DFT results

| formula | symmetry | case | functional | minimum N-Co distance [angstrom] |
|---|---|---|---|---|
| Co | No. 225 | Mn_Co + N_i defect complex, 108-site supercell, 3.96 Å apart, sharing 1 host neighbour, N beside 6 Co | r²SCAN | 1.86 |